Q: What does HSE06 at r²SCAN's lattice give for a B-on-Si substitution complexed with an O-on-C substitution (B_Si–O_C) in 3C-silicon carbide (No. 216) (3C, q = +1, C_3v)?
A: The interatomic distance d_B–C from the defect B, averaged over 3 adjacent C atoms is 1.635 angstrom and the interatomic distance d_O–Si from the defect O, averaged over 3 adjacent Si atoms is 1.849 angstrom.